Computed values

At the TM level, Co1 Cu1 F8 Fe1 Sr1 (Cmm2) (remark: doubtful: it includes the strain energy of another functional's geometry) shows an energy of mixing from SrCuCo2F8 and SrCuFe2F8 in the Cmmm structure of -0.746 meV/atom.